Simulation summary

At the r2SCAN meta-GGA level, CoFe<sub>4</sub> in I4/mmm, No. 139 shows an ε′(633 nm) of -1.7 and an imaginary permittivity ε″ at 633 nm of 20. According to r2SCAN meta-GGA, As<sub>2</sub>HfSi<sub>2</sub>Ta in P4mm, No. 99 has an ε′(633 nm) of 14 and an imaginary permittivity ε″ at 633 nm of 13.